{"formula": "Pt₂Al₃(0001) surface", "sg": "P3̄m1", "case": "5.2 Å film", "xc": "optB86b-vdW", "theoretical band gap [eV]": 0.00}